Simulation summary

According to r²SCAN+rVV10, a shorted capacitor of wurtzite AlN (0001) between N-ended VN(111) electrodes (8 cation planes thick, rock-salt VN strained to fit the film, abrupt single-domain model, at the interface that the polarization points away from) (remark: not checked against measurements; the electrode is strained by up to 5.6%; an electrode reconstructed) has an areal density of N(film)–N(electrode) contacts of 1.7 per nm², a length of the closest film–electrode N···N contact of 1.45 angstrom, an average N(film)–N(electrode) contact distance of 1.45 angstrom, an interfacial N–V contact density (N in the film, V in the electrode) of 8.6 per nm², a minimum N(film)–V(electrode) interatomic distance d_min of 1.89 angstrom and an average N(film)–V(electrode) contact distance of 2.11 angstrom.